Calculated properties

| Compound | Symmetry | System | Theory | Remark | Magnetic moment per atom [μ_B/atom] |
|---|---|---|---|---|---|
| ZrTiFe2H2 | Amm2 | (010) surface, 9.0 Å film | DFT (PBE) | - | 0.20 |
| ZrVAs2Cl2 | Pm | - | DFT-LDA | - | 0.11 |
| TiNbO₄ | I4̄m2 | - | WC | - | 0.11 |
| Cs₂KCrF₆ | Fm3̄m | - | DFT (PBEsol) | - | 0.30 |
| MnCoSi | Pnma | - | DFT-LDA | - | 0.73 |
| L12 Fe₃Ga | - | (111) surface plane, 6.3 Å thin film | r2SCAN meta-GGA | - | 1.97 |
| MnFeNi₂ | I4̄m2 | - | DFT-LDA | - | 1.88 |
| MnPd4Zn | P21/m | (010) surface, 6.2 Å film | DFT-LDA | not the ground state | 0.80 |
| Na₂ReI₆ | - | isolated sheet | DFT (PBE) | - | 0.33 |
| Fe₃Co₂ | R3̄m | (0001) surface plane, 4.1 Å thin film | DFT-LDA | - | 2.27 |
| CdFeBr₄ | C2/m | isolated sheet, 1-layer-thick film | r2SCAN+rVV10 | - | 0.67 |
| FePd₂Pt | Fmmm | - | r2SCAN meta-GGA | - | 1.06 |
| Ni2SbPS6 | P31m | - | r2SCAN meta-GGA | - | 0.20 |
| MnP₂O₆ | P3̄1m | - | LDA+U | - | 0.56 |
| PtCoNi₂Al₄ | P4mm | - | revPBE | - | 0.06 |
| Fe3NiP2 | Pmn21 | (100) surface, 7.0 Å film | DFT (PBEsol) | - | 0.82 |